PET-OMat-S (machine-learned potential) predicts that 3R beta-CuCNS ((10-10) biaxial strain, ε = -2%) has an energy relative to the unstrained cell of 5.784 meV/atom and a mean in-plane stress, positive in tension of -2.678 GPa.
MACE-MPA-0 (machine-learned potential) predicts that CoSn2 (space group I4/mcm) (-2.25% uniaxial strain along [001]) has an energy relative to the unstrained cell of 4.401 meV/atom and a uniaxial stress, positive in tension of -3.414 GPa.
DFT-r2SCAN predicts that the Ag-Cu-Al compound Ag₂CuAl₄ (space group No. 160) ((0001) biaxial strain, ε = -2%) has an energy relative to the unstrained cell of 7.680 meV/atom and a mean in-plane stress, positive in tension of -3.923 GPa.
DFT-PBEsol gives Ga₃In₄As₄Sb₃ (space group No. 160) ((0001) biaxial strain, ε = -2%) an energy relative to the unstrained cell of 8.777 meV/atom and a mean in-plane stress, positive in tension of -2.504 GPa.
DFT-PBEsol gives Ga₄SbAs₃ (space group No. 8) (ε_[001] = -1.5%, uniaxial) an energy relative to the unstrained cell of 1.639 meV/atom and a uniaxial stress, positive in tension of -1.445 GPa.
PET-OMAD-S (machine-learned potential) predicts that HfNiGe2 (space group Pmn21) (+1.5% biaxial strain in the (100) plane) has an energy relative to the unstrained cell of 3.641 meV/atom and a mean in-plane stress, positive in tension of 2.404 GPa.
DFT-r2SCAN gives SnSiO4 (space group Cc) (+4.5% shear strain between [001] and [010]) an energy relative to the unstrained cell of 0.520 meV/atom and a shear stress of 0.262 GPa.
rVV10 predicts that LiH₄PCO₃ (space group No. 14) (uniaxially strained by +2.4% along [010], zero transverse strain) has an energy relative to the unstrained cell of 0.861 meV/atom and a uniaxial stress, positive in tension of 1.101 GPa.